Calculated properties

The band of the antisymmetric deformation of GeH3 bonded to Si (4 modes per cell) at the reacting site after the step Ge2H6(g) → GeH3* + GeH3* (at an adatom and the nearest rest atom (bare Si and bare Si)) on clean Si(111)-(2×2) adatom surface (1.5 nm² per periodic cell) was studied in rev-vdW-DF2 (remark: the product may have lower forms), where its intensity-weighted average harmonic wavenumber equals 844 cm⁻¹.